Computed values

| Crystal | Case | Theory | Remark | Harmonic wavenumber [cm-1] |
|---|---|---|---|---|
| (101)-oriented alpha-cristobalite SiO<sub>2</sub> with 4.9 surface NH<sub>2</sub> sites per nm² | band of the N-C stretch of CH3 bonded to N (mixed with the N-C stretch of CH2 bonded to C and N; skeletal bend at Hf bonded to five N; the higher in wavenumber of 2 such; one mode per cell) at the reacting site after the step N-H* + Hf(NEtMe)4 → N-Hf(NEtMe)3* + HNEtMe, computational cell 1.6 nm² in area | PBEsol | such values missed their lab check in r2SCAN+rVV10; one of several forms of this termination; the product may have lower forms | 1133 |